HSE06 predicts that the O interstitial near the interfaces of a HfO$_{2}$/SiO$_{2}$/Si(001) gate stack (0.1 Å into the amorphous SiO2 from interface 2, the first interface of SiO2 with HfO2, bonded to 1 Hf + 1 O + 1 Si at charge 0, bonded to 1 Hf + 1 Si at charge -2) (remark: one site in one model; one charge is only metastable; the defect moves or rebonds away from this site; its depth differs with its charge; this method missed its lab check) has a -1/-2 trap level above the silicon valence band edge of -2.54 eV, an E$_{c}$ − E(-1/-2), Si of 3.67 eV, a (-1/-2) charge transition level above the VBM of amorphous SiO$_{2}$ of 0.97 eV, a trap depth below the conduction band of amorphous SiO$_{2}$, -1/-2 transition of 6.51 eV, a (-1/-2) charge transition level above the VBM of amorphous HfO$_{2}$ of 0.65 eV and a trap depth below the conduction band of amorphous HfO$_{2}$, -1/-2 transition of 4.90 eV.

r2SCAN+rVV10 on r2SCAN geometries predicts that one impact of a neutral 25 eV Kr atom on free sheet of graphene (incident along the normal, aimed at a point 0.1 Å from the highest C atom, on a line that passes 0.10 Å from C at the top and 1.36 Å from C at the top, slab at 0 K, at the moment of the greatest force on the projectile) (remark: not checked against measurements; one trajectory, not a mean) has a potential energy U, with U = 0 for the slab at rest and the projectile infinitely far away of 10.10 eV.

HSE06 gives the O interstitial near the SiO$_{2}$/4H-SiC(11-20) interface (1.7 Å into the 4H-SiC from interface 2, bonded to 3 Si at charge +2, bonded to 1 C + 1 Si at charge -2) (remark: one site in one model; includes a wider rearrangement of the stack; the defect moves or rebonds away from this site; this method missed its lab check) an effective correlation energy U_eff at charge state 0 of 2.98 eV.

ωB97X-D3(BJ) predicts that gaseous V(NtBu)H3⁺ (doublet, rearranged, cation of: (tert-butylimido)trihydridovanadium) (remark: lacks the spin-orbit correction) has a Hirshfeld charge on V of 0.59 e and an integrated spin density on the V atom (Hirshfeld partitioning) of 1.00.

B3LYP-D4/C-PCM predicts that the intermediate in the aqueous cleavage of the Si-Si bond of Si(SiH3)(OH)2-SiH3 (a cluster model of silicon) by water (1 further explicit water, in pure water, associative path; at this point: adduct) has a r(Si–Si_leaving) of 2.362 angstrom.

ωB97M-V/SMD//B3LYP-D4 gives the aqueous cleavage of the Si-N bond of Si(OH)3-NHSiH3 (a cluster model of silicon nitride) by OH⁻ (4 further explicit waters, etchant at 1 mol/L, associative path) (remark: this method missed its lab check; ωB97M-V's Si-N barriers are far below those from measured etch rates) an overall free-energy barrier ΔG‡ (25 °C, largest climb from the reactants or any earlier minimum) of 61.5 kJ mol⁻¹, a log10(k$_{Eyring}$/s⁻¹) per bond at 25 °C with 1 mol/L etchant of 2.0 and a per-bond log_10(k$_{TST}$/L mol⁻¹ s⁻¹) at 25 °C in the dilute limit of 5.3.

r2SCAN predicts that a Ga atom (bonded to 5 O at 1.86 to 2.05 Å) in In-Ga-Zn oxide (amorphous, 3:1:1 metal atomic ratio) (quenched, defect-free, sample ID 5) (remark: such values missed their lab check; a learned potential made the glass) has a ⁷¹Ga quadrupole coupling constant (C_Q) of -6.7 MHz and an EFG tensor asymmetry of 0.77.

r2SCAN + transition-state theory with a kT/h prefactor gives a Ga DB backed by three N atoms near the Al$_{0.25}$Ga$_{0.75}$N(0001)/Al$_{2}$O$_{3}$ interface (0.9 Å into the Al0.25Ga0.75N from interface 1, the Ga face, (0001), of Al0.25Ga0.75N against Al2O3, total charge 0, reaction: among the atoms of Ga-F + H2O, a step that breaks Ga-F, O-Al, Al-F and O-H and forms O-H, Al-O and Al-F) (remark: one path at one site in one model; a more direct path may be much lower; not checked against measurements) a log10 of the ZPE-corrected reverse rate constant in s⁻¹ at 125 °C of 0.0 and a log10 of the ZPE-corrected reverse rate constant in s⁻¹ at 400 °C of 5.5.

LAK on r2SCAN geometries gives an O atom (bonded to 3 In and 1 Zn; 3.88 Å from the defect) at an O vacancy holding two H (charge +2; as one H on metal and a hydroxyl; the missing O was bonded to 4 In; nearest metals In at 1.9 Å, In at 2.0 Å, In at 2.4 Å, In at 2.6 Å and In at 3.3 Å) in amorphous indium-zinc oxide (2:1 In:Zn) (remark: such values missed their lab check; a learned potential made the glass; includes a lasting rearrangement of the glass) a nuclear quadrupole coupling constant C_Q of ¹⁷O of 3.18 MHz.

rev-vdW-DF2 predicts that the reaction Rh(acac)(cod)* → Rh(cod)* + acac* on Rh(211) (acac: acetylacetonate, cod: 1,5-cyclooctadiene) (remark: the barrier may be too low, as DFT didn't follow the whole path) has a Rh-O separation at the saddle point for the dissociating bond of 3.16 angstrom, a ν$_{imag}$ of the transition state (magnitude, slab frozen) of 28 cm^-1, a net charge on the adsorbate at the saddle point (Bader partitioning) of -0.60 e and a zero-point energy contribution to the forward activation barrier of 0.00 eV.

HSE06 predicts that Sn on Ga's site next to a vacancy of Ga in wurtzite GaN (P63mc) (charge +1, spin 3/2, about Cs symmetry, nucleus: N with 3 Ga at 1.93 to 1.95 Å, 3.63 Å from the atom with the most spin) (remark: the ground state is unsure) has an isotropic ¹⁴N hfcc of 11.8 MHz, a nitrogen-14 anisotropic hyperfine parameter (A∥ − a)/2 of 12.9 MHz, a ¹⁴N quadrupole coupling constant e²qQ/h of 4.25 MHz, an asymmetry parameter of the electric-field-gradient (EFG) tensor of 0.01, a spin density integrated over the atom's Voronoi cell of 0.857 electrons and a PAW-sphere s spin population of the atom of 0.023 electrons.

PBEsol predicts that perovskite SrZrO3 with 2 La for Sr and 1 Sr vacancy in 8 formula units (lowest arrangement found, stress-free, space group Pm) (remark: not checked against measurements) has a frequency of the lowest optical mode at Γ in the 39-atom cell without LO-TO splitting of 63 cm^-1 and a highest optical phonon frequency at q = 0 (39-atom cell, no non-analytical correction) of 783 cm^-1.

r2SCAN gives a regular O atom near the interface of amorphous SiO2 on rutile SnO2(101) (0.3 Å into the rutile SnO2 from interface 1, total charge +1, reaction: O-H → H on another O, sought towards the channel's middle) (remark: one path at one site in one model; the reactants have a lower arrangement; only H's modes are counted; not checked against measurements) a ΔE$_{ZPE}$‡ (forward, H) of -0.148 eV, a ΔE$_{ZPE}$‡ (forward, D) of -0.105 eV, a zero-point vibrational energy correction to the reverse activation barrier, ordinary hydrogen (¹H) of -0.141 eV, a ΔE$_{ZPE}$,rev (D) of -0.100 eV, a zero-point energy of the products minus that of the reactants, with hydrogen of -0.007 eV and a ZPE correction to the reaction energy (D) of -0.005 eV.

r2SCAN+rVV10 gives the band of the bend of OH bonded to Si (5 modes per cell) at the reacting site before the step O-H* + SiMe3(NMe2) → O-SiMe3* + HNMe2 on Si(111)–OH at 100% coverage of the Si atop sites (in-plane cell area of 1.2 nm²) (remark: an idealized termination) a harmonic wavenumber of the lowest mode in the band of 908 cm^-1 and an ω$_{harm}$ (highest mode of the band) of 931 cm^-1.

rev-vdW-DF2 gives Si/Ti-terminated Ti$_{5}$Si$_{3}$(0001) with adsorbed SiCl$_{3}$ (remark: the program warned about an electronic state) a d$_{min}$(Cl–Ti), adsorbate Cl to surface Ti of 2.66 angstrom, a d$_{min}$(Si–Ti), adsorbate Si to surface Ti of 2.58 angstrom and a d(Cl–Si) in the adsorbate of 2.15 angstrom.

optB88-vdW//rev-vdW-DF2 predicts that the TiI4 adsorbate on a C54-type TiSi2(111) slab with Si termination and 8.8 preadsorbed CH3 per nm² (surface cell area 1.36 nm²) (remark: the same calculation in rev-vdW-DF2 missed its lab check on clean surfaces; the surface itself rearranges; may include a further rebuilding of the surface) has an E$_{ad}$ (negative = bound) of -0.80 eV.

rev-vdW-DF2 gives the reaction Ni(CH2CHCH)* → Ni* + CH2CHCH* on Ni-terminated δ-Ni2Si(100) (axes b < a < c) precovered with 8.6 SiCl per nm² (in-plane cell area 1.05 nm²) (remark: this method missed its lab check on clean surfaces' barriers; the layer has a lower arrangement that the search missed; the barrier may be far too high, as the path may not begin at the reactant's lowest pose; the saddle has no imaginary mode on a rigid slab; the layer rearranges into a higher form than its reference, and a lower one may exist) a transition-state energy relative to that on the clean surface, both referenced to the gas phase of 3.24 eV.

r2SCAN gives an O atom (bonded to 3 In; 3.92 Å from the defect) at an O vacancy (charge 0; the missing O was bonded to 4 In; nearest metals In at 2.0 Å, In at 2.2 Å, In at 2.5 Å, In at 2.5 Å and In at 3.4 Å) in a-In$_{2}$O$_{3}$ (remark: such values missed their lab check; a learned potential made the glass; it may ionize in a larger cell) a nuclear quadrupole coupling constant C_Q of ¹⁷O of 5.05 MHz and an EFG tensor asymmetry of 0.35.

HSE06 on r2SCAN geometries gives an In atom (neighbours O at 2.01, 2.05, 2.09 and 2.09 Å; nearest metal In at 3.27 Å; 6.77 Å from the defect) at an O vacancy holding one H (charge 0; as H on metal; the missing O was bonded to 2 In and 1 Ga; nearest metals Ga at 2.1 Å, In at 2.4 Å, In at 2.8 Å, In at 3.2 Å and In at 3.5 Å) in In-Ga-Zn oxide (amorphous, 10:1:1 metal atomic ratio) (remark: a learned potential made the glass; it may ionize in a larger cell; this form is never the stable one in HSE06) an integrated s spin density within the atom's PAW sphere of 0.006 electrons, a p-projected spin density integrated over the atomic PAW sphere of 0.004 electrons and a local d spin magnetization in the PAW sphere of 0.001 electrons.

r2SCAN with HSE06 band edges + a polaron self-interaction correction predicts that $\mathrm{Gd_{Ga}}$ in ordered Ga$_{0.125}$Al$_{0.875}$N (Cm, No. 8) (ordered alloy) (remark: the host's gap may be too narrow; 4f levels left out) has a (0/+1) level relative to the valence band maximum of 0.58 eV and a donor ionization energy (0/+1) of 4.65 eV.

transition-state theory with Eckart tunneling on PBE0-D3(BJ)//ωB97X-D3(BJ) gives the exchange reaction CoCl$_{2}$(g) + SiH$_{2}$I$_{2}$(g) → CoClI(g) + SiH$_{2}$ClI(g) (remark: not checked against measurements) a base-10 logarithm of the limiting high-pressure rate constant k$_{∞}$ in cm³ molecule⁻¹ s⁻¹ at 100 °C of -14.8, a base-10 logarithm of the limiting high-pressure rate constant k$_{∞}$ in cm³ molecule⁻¹ s⁻¹ at 200 °C of -14.7, a base-10 logarithm of the limiting high-pressure rate constant k$_{∞}$ in cm³ molecule⁻¹ s⁻¹ at 300 °C of -14.5 and a base-10 logarithm of the limiting high-pressure rate constant k$_{∞}$ in cm³ molecule⁻¹ s⁻¹ at 400 °C of -14.4.

r2SCAN gives a Zn atom (bonded to 4 O; 2.92 Å from the defect) at an O vacancy (charge +2; the missing O was bonded to 2 In and 2 Zn; nearest metals Zn at 2.3 Å, Zn at 2.4 Å, In at 2.4 Å, In at 2.7 Å and Zn at 2.9 Å) in amorphous indium-zinc oxide (1:5 In:Zn) (remark: such values missed their lab check; a learned potential made the glass) a C_Q(⁶⁷Zn) of -15.3 MHz and an EFG tensor asymmetry of 0.60.

harmonic transition-state theory on r2SCAN+rVV10//rev-vdW-DF2 predicts that the reaction Ru(cymene)(chd)* → Ru(cymene)* + chd* on Ru(10-15) precovered with 5.9 NH per nm² (1.69 nm² cell, chd: 1,3-cyclohexadiene, cymene: p-cymene) (remark: the same calculation in rev-vdW-DF2 missed its lab check on clean surfaces' barriers; the layer rearranges into a higher form than its reference, and a lower one may exist; the search may have missed a lower arrangement of the layer; may be too fast, as any rise to the separated fragments isn't counted) has a log10 of the reactive sticking coefficient at 300 °C, neglecting site blocking by the layer of 0.0.

HSE06 on r2SCAN geometries gives a Ga atom (neighbours O at 1.91, 1.92 and 2.04 Å; H at 1.53 Å; nearest metal Ga at 3.15 Å; 1.53 Å from the defect) at an O vacancy with one H 2.5 Å away (charge -1; as H on metal; the missing O was bonded to 2 Ga and 1 Zn; the metals nearest to the vacant site are Ga at 1.4 Å, Zn at 1.6 Å, Ga at 2.9 Å, Ga at 3.4 Å and Zn at 3.4 Å) in amorphous In-Ga-Zn oxide (In:Ga:Zn = 2:3:1) (remark: such values missed their lab check; a learned potential made the glass; metals trap two of the electrons, and in HSE06 such forms are almost never as stable as charge +1; the sign means little, as η is near 1) a ⁷¹Ga quadrupole coupling constant (C_Q) of -33.6 MHz and an EFG tensor asymmetry of 0.94.

rev-vdW-DF2//r2SCAN+rVV10 predicts that the etch step (*N)2(*NH)SiF + CHF3(g) → (*N)2SiF2 + *NH(CHF2) (CHF3 breaking the Si-N back bond (to *NH)) on Si$_{3}$N$_{4}$ (amorphous, surface F: 4.3 nm⁻², surface NH: 4.3 nm⁻²) (Si site with initial bond lengths Si-F 1.59 Å and Si-N 1.69, 1.80, 1.84 Å, breaking the 1.69 Å bond, 1.16 nm² cell) (remark: not checked against measurements; one patch of a glass that a learned potential made; one site of one small amorphous model; other bonds change too; the surface is metastable, as it has a lower form) has a reaction energy from separated reactants to product at the most favorable site found of 1.46 eV.

RPBE gives interstitial B at the metastable form of the coincidence interface of tetragonal MoSi2(110) with O-terminated α-quartz SiO2(0001) (interfacial solute density of one atom per 1.59 nm², 9:7 surface cells in coincidence at 19°, SiO$_{2}$ side strained by 4.4% and 4%) (remark: not checked against measurements; an idealized interface, with no sites tried inside the SiO2; the partner has distorted; the clean interface may be only metastable) an energy of the solute at its most stable segregation site minus that at an interstitial site in bulk MoSi$_{2}$ of -1.84 eV.

HSE06 on r2SCAN+rVV10 geometries predicts that an isolated slab with 6 metal-atom layers built from bulk ferroelectric Pca21 HfO$_{2}$ in the (101) orientation (polarization along c, per 36 Å² cell: 3 H$_{2}$O on each side, 1 H⁺ removed from the positive side and added to the negative side) (remark: not checked against measurements; the bare film is only metastable) has a reaction energy per cell of the bare film taking up H$_{2}$O (negative when exothermic) of -8.908 eV.

harmonic transition-state theory on optB88-vdW//rev-vdW-DF2 gives SiH$_{2}$I$_{2}$* → SiH$_{2}$I* + I* on Co-precovered Co/Si-terminated CoSi(100) (20.5 Co/nm²) (in-plane cell area 1.17 nm²) (remark: the same calculation in rev-vdW-DF2 missed its lab check on clean surfaces' barriers; an adsorbed state may be short-lived; it may split as it lands; further bonds break past the saddle) a log10 of the rate constant of the forward reaction in s⁻¹ at 200 °C of 11.9, a log10 of the rate constant of the forward reaction in s⁻¹ at 300 °C of 12.1 and a log10 of the rate constant of the forward reaction in s⁻¹ at 400 °C of 12.2.

LDA gives wurtzite ZnO with Na on 16.7% of the cation sites and Y on 16.7% of the cation sites (stress-free, one quasi-random Zn32Na8Y8O48 cell) (remark: not checked against measurements) an ε$_{⊥}$^S (static, E ⊥ c) of 11.73 and a static k value along c at fixed strain of 13.17.

HSE06 on r2SCAN geometries predicts that a Ga atom (bonded to 4 O; 3.45 Å from the defect) at an O vacancy (charge 0; the missing O was bonded to 2 Ga and 1 Zn; nearest metals Ga at 1.3 Å, Ga at 1.5 Å, Zn at 2.6 Å, Zn at 3.1 Å and Zn at 3.1 Å) in amorphous gallium-zinc oxide (1:5 Ga:Zn) (remark: such values missed their lab check; a learned potential made the glass; the sign means little, as η is near 1) has a ⁷¹Ga quadrupole coupling constant (C_Q) of -14.8 MHz.

ωB97X-D3(BJ) gives the HfH$_{3}$F···SiH$_{3}$F product complex formed by gas-phase ligand exchange between HfH$_{2}$F$_{2}$ and SiH$_{4}$ (singlet state) a length of the Hf–F bond that is cleaved in the reaction of 2.31 angstrom, a Mayer bond order (MBO) of the Hf–F bond cleaved during the reaction of 0.22, a length of the Si–H bond that is cleaved in the reaction of 2.62 angstrom, a Mayer bond order (MBO) of the Si–H bond cleaved during the reaction of 0.07, a Hf–H separation for the bond created by the reaction of 1.88 angstrom and a MBO(Hf–H) for the bond formed during the reaction of 0.88.

HSE06-D3(BJ)//r2SCAN+rVV10 predicts that the reaction AsH3(g) + Cl* → AsH2* + HCl(g) (exchange with a surface group; the molecule's H atom bonds to the surface group's Cl atom, and the rest of the molecule stays on the surface) at a surface Ga atom on otherwise clean GaSb(110) (a neighbouring Sb bears H, 1.58 nm² cell) (remark: not checked against measurements) has an E$_{a}$ from the adsorbed state of 0.84 eV, a saddle-point energy relative to the separated reactants of -0.17 eV, an E$_{a}$,rev (from adsorbed products) of 0.02 eV and an overall energy barrier including desorption (largest rise from any state to a later one) of 1.41 eV.